An In atom (bonded to 6 O; 3.35 Å from the defect) at an O vacancy holding two H (charge 0; as two H on metals; the missing O was bonded to 3 In; nearest metals In at 2.0 Å, In at 2.3 Å, In at 2.5 Å, Zn at 2.9 Å and In at 3.4 Å) in In-Zn-O in the amorphous phase (In:Zn at. ratio 5:1) was studied in HSE06 on r2SCAN geometries (remark: such values missed their lab check, which had only other elements; a learned potential made the glass), where its quadrupole coupling C_Q of ¹¹⁵In equals -169 MHz.